| Crystal | Symmetry | Case | Functional | Remark | Result |
|---|---|---|---|---|---|
| CsNaSe | P-6m2 | - | DFT-PBEsol | - | effective mass of electrons 0.24 mₑ |
| ordered MoS0.5SeTe0.5 | R3m | (0001)-plane biaxial strain: -1.2% | r2SCAN+D3(BJ) | - | atomic volume 20.5 A^3/atom |
| BiTaO4 | C2/c | - | HSE06+BSE | - | refractive index at 589 nm including excitonic effects 2.597 |
| ordered Mg0.5Zn0.5S0.5Se0.5 | R3m | (10-10)-plane biaxial strain: -2.4% | DFT-PBEsol | - | atomic volume 21.9 A^3/atom |
| Hf3NbN4 | I4/mmm | - | PET-OMAD-S (machine-learned potential) | without LO-TO splitting | highest Γ-point phonon frequency 557 cm-1 |
| GePb5C2 | Pmm2 | - | LAK | - | formation energy 0.88 eV atom⁻¹ |
| Ag2HgGeSSe3 | Cm | (001)-plane biaxial strain: +0.5% | DFT-PBEsol | doubtful: the gap is so narrow that the bands may be crossed or inverted | calculated minimum direct band gap 0.035 eV |
| WP2 | Cmc21 | +2.25% shear strain between [010] and [100] | AM05 | - | near-Fermi-level density of states (DOS, window half-width ≈ 0.2 eV) 0.179 states/eV per atom |
| AgZn2AlS2O2 | Fmm2 | - | DFT-HSE06 | - | calculated bandgap energy 1.26 eV |
| Au3AlGa2O6 | C2/m | - | MACE-MPA-0 (machine-learned potential) | without LO-TO splitting | highest Γ-point phonon frequency 563 cm-1 |
| TiRhCuGa | F-43m | (111)-plane biaxial strain: -1.2% | DFT (LDA) | - | calculated bandgap energy 0.00 eV |
| ordered Cd0.5Hg0.25Mg0.25S | R3m | - | DFT-PBEsol | - | effective mass of electrons 0.10 mₑ |